## ordered Cd0.8Hg0.2Se in #119
HSE results
computed min. direct gap: 1.081 eV

## MgBe2P2 in #164, (11-20) face, thickness t = 7.3 Å
HSE results
computed min. direct gap: 2.108 eV

## Be2HgZnS4 in #8, (010) face, thickness t = 7.3 Å
HSE results
computed min. direct gap: 3.337 eV

## Ga2AlB2P5 in #8, (010) face, thickness t = 5.3 Å
HSE results
computed min. direct gap: 0.776 eV

## CdGePAs in #9, (010) face, thickness t = 16.5 Å
N12 results
computed min. direct gap: 0.879 eV

## MgCdSSe in #26, (010) face, thickness t = 21.5 Å
GGA-PBEsol results
computed min. direct gap: 1.657 eV

## Rb4OBr2 in #139, (100) face, thickness t = 5.4 Å
r²SCAN results
computed min. direct gap: 1.306 eV

## CaCu2O3 in #59, (100) face, thickness t = 8.1 Å
r²SCAN results
computed min. direct gap: 0.502 eV

## CaCuAs in P-62m, (10-10) surface, 11.7 Å film
HSE results
computed min. direct gap: 0.439 eV

## CoSb2-type RhP2
HISS results
computed min. direct gap: 1.266 eV

## W2SnS4Se2 in #8
HSE06@PBE results
computed min. direct gap: 0.935 eV

## WMoS3Se in #31
r2SCAN+rVV10 results
computed min. direct gap: 1.645 eV